Simulation summary

[r²SCAN] B3 AlAs, Mg_i, in the lowest-lying minimum on its diffusion path (remark: not checked against measurements): diagonal component of the isotropic elastic dipole tensor, P11 = P22 = P33 (charge state +2, EF at VBM, positive for lattice expansion) = 7.8 eV